{"compound": "Ag7F48GaGdV7", "space_group": "Cm", "method": "HSE06", "calculated electronic band gap [eV]": 1.74}
{"compound": "Cs2SiTe3", "space_group": "C2/m", "method": "HSE06", "calculated electronic band gap [eV]": 1.86}
{"compound": "Bi3Cs6F20K", "space_group": "Fmm2", "method": "HSE06", "calculated electronic band gap [eV]": 1.95}
{"compound": "HfLu2S5", "space_group": "Cmcm", "method": "r2SCAN", "calculated electronic band gap [eV]": 2.15}
{"compound": "CsMo2RbSb3Se3Tc3W", "space_group": "P21/m", "method": "HSE06", "calculated electronic band gap [eV]": 0.43}
{"compound": "Mo3OsIr3", "space_group": "P63/m", "method": "r2SCAN+rVV10", "calculated electronic band gap [eV]": 0.00}
{"compound": "Li13Zn4N7", "space_group": "R-3m", "method": "HSE06", "calculated electronic band gap [eV]": 1.41}
{"compound": "GeMg63N48Zn8", "space_group": "P3", "method": "HSE06", "calculated electronic band gap [eV]": 0.74}
{"compound": "CsSmP2S6", "space_group": "P21", "method": "r2SCAN", "remark": "4f levels left out", "calculated electronic band gap [eV]": 3.03}
{"compound": "AlTi2W11", "space_group": "Cmmm", "system": "treated as non-magnetic", "method": "r2SCAN", "calculated electronic band gap [eV]": 0.00}
{"compound": "CuTi2N3", "space_group": "R-3m", "method": "r2SCAN", "calculated electronic band gap [eV]": 0.99}
{"compound": "MgZrF6", "space_group": "Fm-3m", "method": "HSEsol", "calculated electronic band gap [eV]": 9.29}
{"compound": "LiGdHg2Cd12S16", "space_group": "Cm", "method": "HSE06", "calculated electronic band gap [eV]": 2.14}
{"compound": "beta-AlCuO2", "method": "HSE06", "calculated electronic band gap [eV]": 2.15}
{"compound": "AlCrO12Ta2Ti2", "space_group": "Cmmm", "method": "HSE06", "calculated electronic band gap [eV]": 3.56}
{"compound": "Co2SnAs", "space_group": "P21/c", "method": "r2SCAN+rVV10", "calculated electronic band gap [eV]": 0.00}
{"compound": "Na2Ba3Ca5B6N12", "space_group": "R-3m", "method": "HSE06", "calculated electronic band gap [eV]": 3.10}
{"compound": "Mg2HfTiN4", "space_group": "C2/c", "method": "r2SCAN+rVV10", "calculated electronic band gap [eV]": 1.01}
{"compound": "Bi6Cl6MoO9", "space_group": "C2/m", "method": "HSE06", "calculated electronic band gap [eV]": 2.19}
{"compound": "C4N8O12SeTeY12", "space_group": "P-3m1", "method": "r2SCAN", "calculated electronic band gap [eV]": 0.92}
{"compound": "ClHHg2S2", "space_group": "P21/m", "method": "HSE06+D3", "calculated electronic band gap [eV]": 1.66}
{"compound": "AgO2Tl", "space_group": "R-3m", "method": "HSE06", "calculated electronic band gap [eV]": 0.26}
{"compound": "Hf6Sn3C4", "space_group": "P-6m2", "method": "r2SCAN", "calculated electronic band gap [eV]": 0.00}
{"compound": "CaNNi", "space_group": "P42/mmc", "method": "OFR2", "calculated electronic band gap [eV]": 0.00}